Calculated properties

With r²SCAN ΔSCF on r²SCAN+rVV10 geometries, we obtain for an N atom (in H7N3Ta; bonded to 3 H and Ta) of the adsorbed product of the step N-H* + N-Ta(NH2)4* → (N)2Ta(NH2)3* + NH3 (earlier: TaCl5 binds at N-H and loses Cl as HCl, then NH3 replaces the grafted group's Cl with NH2, releasing HCl (four times)) on AlN(10-10), with one NH2 on each top Al and one H on each top N (coverage 1.08 per nm²) (remark: not checked against measurements; one NH2 had gained or lost an atom beforehand, which the equation doesn't show; the product may have lower forms) a core-level N 1s binding-energy shift (relative to N bonded to 3 H in gaseous NH3) of -0.05 eV, an initial-state part of the N 1s shift (relative to N bonded to 3 H in gaseous NH3) of 1.50 eV and a final-state (screening) part of the N 1s shift (relative to N bonded to 3 H in gaseous NH3) of -1.55 eV.
With HSE06 ΔSCF on r²SCAN+rVV10 geometries, we obtain for an N atom (in C7H13N2Zr; bonded to 2 C and Zr) of the adsorbed product of the step O-Zr(C5H5)(NMe2)2* + NH3 → O-Zr(C5H5)(NH2)(NMe2)* + HNMe2 (earlier: ZrCp(NMe2)3 binds at O-H and loses NMe2 as HNMe2) on SiO2(101) (α-cristobalite, single SiOH: 4.9 nm⁻²) (coverage 0.61 per nm²) (remark: not checked against measurements; the product may have lower forms) a core-level N 1s binding-energy shift (relative to N bonded to 2 C and Zr in gaseous ZrCp(NMe2)3, a mean over 3 such atoms) of 0.67 eV.